Simulation summary

Q: What does hybrid DFT (HSE06) give for Mo3Nb2 in R-3m, No. 166 (under 6 GPa pressure)?
A: The calculated band gap is 0.00 eV.

Q: What does hybrid DFT (HSE06) give for SrMg2 in Fd-3m, No. 227?
A: The calculated band gap is 0.00 eV.